First-principles data

We ran DFT (r2SCAN) on Ge3SnSeTe3 (P4/mmm) and found that its density is 6.098 g/cm³, its mean distance to the nearest neighbour is 2.898 Å, its lattice constant a is 4.257 Å, its lattice constant c is 12.00 Å and its mean distance from the Ge site to its 6 nearest neighbours is 2.996 Å.

We ran DFT (r2SCAN) on HfV2C2 (R-3m) and found that its density is 8.728 g/cm³, its mean distance to the nearest neighbour is 2.085 Å, its lattice constant a is 3.050 Å, its lattice constant c is 21.56 Å and its mean distance from the Hf site to its 6 nearest neighbours is 2.285 Å.